1. Au3GaSn (space group P21/m), (010) surface, 8.4 Å film: GAM DOS within ~0.2 eV of EF 0.379 states/eV per atom
2. CNb₂Se₂ (space group P3̄m1, no. 164), 2D sheet, 1 layer: LDA (VWN) DOS within ~0.2 eV of EF 0.194 states/eV per atom
3. Ca₂GeSiZn₂ (space group P6̄m2, no. 187): DFT-PBEsol DOS within ~0.2 eV of EF 0.223 states/eV per atom, VRH shear modulus G 44.32 GPa, isotropic Young's modulus in the Voigt–Reuss–Hill (VRH) scheme 105.6 GPa, elastic modulus C11 157.7 GPa, elastic modulus C12 34.64 GPa, elastic modulus C13 31.70 GPa
4. PS₄Sc₄ (space group I4/m, no. 87), (110)-oriented surface, 17.3 Å film: DFT (LDA) DOS within ~0.2 eV of EF 0.306 states/eV per atom